Calculated properties

We ran PBEsol on YZrTaO6 (P-31c) and found that its formation enthalpy is -3.35 eV/atom. When Co<sub>7</sub>Sn (Fm-3m, No. 225) is calculated with LDA (remark: doubtful: it includes the strain energy of another functional's geometry), the formation enthalpy is 0.19 eV/atom. When Sc4ZrSe (C2/c) is calculated with LDA (remark: doubtful: it includes the strain energy of another functional's geometry), the formation enthalpy is -0.41 eV/atom. We ran PBEsol on Pb2SeTe (Fd-3m) and found that its formation enthalpy is -0.45 eV/atom. When CaFeSi<sub>2</sub>O<sub>6</sub> (C2/c, No. 15) (ferromagnetic) is calculated with LAK (remark: doubtful: it includes the strain energy of another functional's geometry), the formation enthalpy is -2.86 eV/atom. When CaFeSi2O6 (hedenbergite, C2/c) is measured, the formation enthalpy is -2.9478 eV/atom (298 K). When tetragonal Al5IrNiRu3 (P4mm, No. 99) is calculated with r2SCAN+rVV10, the formation enthalpy is -0.80 eV/atom. When SrWF<sub>6</sub> (R-3m, No. 166) is calculated with PBEsol, the formation enthalpy is -2.82 eV/atom. We ran LDA on Ga<sub>2</sub>SeS (P-3m1, No. 164) and found that its formation enthalpy is -0.63 eV/atom. We ran PET-OMAD-S (machine-learned potential) on Zn<sub>8</sub>Ag (I4/mmm, No. 139) and found that its formation enthalpy is -0.02 eV/atom. We ran r2SCAN+SOC on CaSr<sub>3</sub>Pd (I4mm, No. 107) and found that its formation enthalpy is -0.29 eV/atom. We ran MACE-MPA-0 (machine-learned potential) on a sheet of SnGeBi<sub>4</sub>Se<sub>8</sub> and found that its formation enthalpy is -0.36 eV/atom. We ran HSE06 on La<sub>2</sub>SnO<sub>2</sub> (I4/mmm, No. 139) and found that its formation enthalpy is -2.63 eV/atom. We ran r2SCAN on beta-B<sub>2</sub>O<sub>3</sub> and found that its formation enthalpy is -2.53 eV/atom. As measured, B2O3 (amorphous) has a formation enthalpy of -297.6 kcal/mol (298 K, glass). We ran PET-OMat-S (machine-learned potential) on TaCo<sub>3</sub> (R-3m, No. 166) and found that its formation enthalpy is -0.25 eV/atom. We ran SOGGA11 on Pb<sub>8</sub>S<sub>5</sub>SeTe<sub>2</sub> (P2/m, No. 10) and found that its formation enthalpy is -0.43 eV/atom. We ran r2SCAN on SnTl<sub>2</sub>GeP<sub>4</sub> (Fmm2, No. 42) and found that its formation enthalpy is 0.15 eV/atom. When Ca2Sc3Se6 (C2/m) is calculated with MACE-MPA-0 (machine-learned potential), the formation enthalpy is -1.83 eV/atom. We ran r2SCAN on GaB<sub>3</sub>N<sub>3</sub>As (P3m1, No. 156) and found that its formation enthalpy is -0.23 eV/atom. When C<sub>7</sub>H<sub>3</sub>F<sub>2</sub>As (P2<sub>1</sub>/m, No. 11) is calculated with r2SCAN+D3(BJ), the formation enthalpy is -0.14 eV/atom. We ran LDA on Sr<sub>2</sub>Hg<sub>2</sub>InGa<sub>5</sub> (C2, No. 5) (remark: doubtful: it includes the strain energy of another functional's geometry) and found that its formation enthalpy is -0.44 eV/atom. We ran PBEsol on Ba<sub>3</sub>Ag<sub>3</sub>AlCd<sub>2</sub>Ge<sub>6</sub> (F222, No. 22) and found that its formation enthalpy is -0.40 eV/atom. When MoFe3B4 (Cc) is calculated with PBEsol, the formation enthalpy is -0.39 eV/atom. When LaY3Ag2 (P4/mmm) is calculated with SevenNet-l3i5 (machine-learned potential), the formation enthalpy is -0.22 eV/atom. We ran LAK on TaMoSi (P-62m, No. 189) (remark: doubtful: it includes the strain energy of another functional's geometry) and found that its formation enthalpy is -0.54 eV/atom.